Computed values

formula  space group  functional  result
LuMo5  P4/mmm  r²SCAN  elastic constant C33 282.6 GPa; elastic constant C44 78.34 GPa; Poisson's ratio (Hill average) 0.293; longitudinal speed of sound in a polycrystal 5.350 km/s; transverse speed of sound in a polycrystal 2.897 km/s; elastic Debye temperature 374.6 K
Fr₂PIBr₄  I4mm, No. 107  GGA-PBEsol  elastic constant C33 15.57 GPa; elastic constant C44 7.50 GPa; highest zone-centre vibration of the computed cell 327.2 cm⁻¹; energy of mixing from Fr2PBr5 and Fr2PI5 in the I4mm structure 4.250 meV/atom; Poisson's ratio (Hill average) 0.269; longitudinal speed of sound in a polycrystal 1.946 km/s
CsMgN₃O₆  R3, No. 146  HSE06  elastic constant C33 59.82 GPa; elastic constant C44 12.63 GPa; Poisson's ratio (Hill average) 0.273; longitudinal speed of sound in a polycrystal 3.881 km/s; transverse speed of sound in a polycrystal 2.169 km/s; elastic Debye temperature 297.6 K
TiSi₄C₅  I4̄m2, No. 119  r²SCAN  elastic constant C33 372.8 GPa; elastic constant C44 102.9 GPa; Poisson's ratio (Hill average) 0.261; longitudinal speed of sound in a polycrystal 10.53 km/s; transverse speed of sound in a polycrystal 5.983 km/s; elastic Debye temperature 893.6 K
BaLu₂Se₃ (barium lutetium selenide)  P3̄m1, No. 164  GGA-PBEsol  elastic constant C33 97.88 GPa; elastic constant C44 59.49 GPa; Poisson's ratio (Hill average) 0.277; longitudinal speed of sound in a polycrystal 3.797 km/s; transverse speed of sound in a polycrystal 2.107 km/s; elastic Debye temperature 239.3 K
V2NiSi2  P4/mbm  GGA-PBEsol  elastic constant C33 254.1 GPa; elastic constant C44 154.5 GPa; Poisson's ratio (Hill average) 0.258; longitudinal speed of sound in a polycrystal 7.762 km/s; transverse speed of sound in a polycrystal 4.432 km/s; elastic Debye temperature 634.9 K
SrYSi (strontium yttrium silicide)  I4/mmm, No. 139  GGA-PBEsol  elastic constant C33 95.11 GPa; elastic constant C44 28.09 GPa; Poisson's ratio (Hill average) 0.209; longitudinal speed of sound in a polycrystal 4.711 km/s; transverse speed of sound in a polycrystal 2.857 km/s; elastic Debye temperature 306.4 K
Pt₃STe₃Se₂  R3, No. 146  optB88-vdW  elastic constant C33 44.02 GPa; elastic constant C44 25.88 GPa; highest zone-centre vibration of the computed cell 251.3 cm⁻¹; Poisson's ratio (Hill average) 0.262
La₂PtZnN (lanthanum platinum zinc nitride)  P4/mmm, No. 123  GGA-PBEsol  elastic constant C33 169.3 GPa; elastic constant C44 42.63 GPa; Poisson's ratio (Hill average) 0.302; longitudinal speed of sound in a polycrystal 4.207 km/s; transverse speed of sound in a polycrystal 2.240 km/s; elastic Debye temperature 274.4 K
Ti₂Ru₃Bi₂ intermetallic  R3m, No. 160  GGA-PBEsol  elastic constant C33 257.8 GPa; elastic constant C44 65.69 GPa; Poisson's ratio (Hill average) 0.326; longitudinal speed of sound in a polycrystal 4.882 km/s; transverse speed of sound in a polycrystal 2.483 km/s; elastic Debye temperature 319.2 K
RuNi₃Al₄ intermetallic  P4/mmm, No. 123  HSE06  elastic constant C33 351.8 GPa; elastic constant C44 113.6 GPa; Poisson's ratio (Hill average) 0.250; longitudinal speed of sound in a polycrystal 7.057 km/s; transverse speed of sound in a polycrystal 4.074 km/s; elastic Debye temperature 585.3 K
HfNiSi₂ (hafnium nickel silicide)  P4/nmm, No. 129  GGA-PBEsol  elastic constant C33 209.4 GPa; elastic constant C44 125.8 GPa; Poisson's ratio (Hill average) 0.240; longitudinal speed of sound in a polycrystal 5.733 km/s; transverse speed of sound in a polycrystal 3.355 km/s; elastic Debye temperature 454.2 K
ZrTiSi (zirconium titanium silicide)  I4/mmm, No. 139  GGA-PBEsol  elastic constant C33 302.7 GPa; elastic constant C44 90.29 GPa; Poisson's ratio (Hill average) 0.288
Ta4AuSiC2  P-6m2  GGA-PBEsol  elastic constant C33 339.4 GPa; elastic constant C44 131.7 GPa; Poisson's ratio (Hill average) 0.326; longitudinal speed of sound in a polycrystal 4.996 km/s; transverse speed of sound in a polycrystal 2.538 km/s; elastic Debye temperature 351.1 K
MgV4AlC2  P-6m2  GGA-PBEsol  elastic constant C33 265.3 GPa; elastic constant C44 97.07 GPa; Poisson's ratio (Hill average) 0.206; longitudinal speed of sound in a polycrystal 7.887 km/s; transverse speed of sound in a polycrystal 4.800 km/s; elastic Debye temperature 683.0 K
Hf2InGa  P4/mmm  HSE06  elastic constant C33 183.7 GPa; elastic constant C44 79.80 GPa; Poisson's ratio (Hill average) 0.263; longitudinal speed of sound in a polycrystal 4.123 km/s; transverse speed of sound in a polycrystal 2.337 km/s; elastic Debye temperature 285.6 K